Calculated properties

When Cu6Au5Ge (space group Immm, no. 71) is calculated with DFT-r2SCAN, the reflectance at a wavelength of 450 nm is 58 %, the reflectance at a wavelength of 550 nm is 67 %, the reflectance at a wavelength of 633 nm is 76 % and the reflectance at a wavelength of 650 nm is 77 %.